crystal, theory, remark, migration barrier of the Ag vacancy [eV], migration barrier of the Ag self-interstitial [eV]
Ag self-diffusion in bulk fcc Ag, r²SCAN, this method missed its lab check, 0.61, 0.07